DFT results

formula & symmetry & case & theory & Bader charge on Br for defect charge state q = +1 [e] \\
\hline
ordered GeSe₀.₇₅S₀.₂₅ & P1̄, triclinic & point defect Br_S, atomically ordered alloy & r2SCAN+rVV10 & -0.51 \\